r²SCAN predicts that K4InPu3O12 (space group I4/mmm) has a splitting between the top valence band and the next same-spin band of 0.36 eV.

r²SCAN gives Tl3B3Se10 (space group P-1, triclinic) a calculated bandgap of 1.6 eV.

r²SCAN predicts that U3Pt4 (space group R-3, rhombohedral) has a μ0M of 0.61 T and a spin polarization at EF of 48 %.

r²SCAN gives YScRh2 (space group P4/mmm) an E_f of -0.9 eV per atom.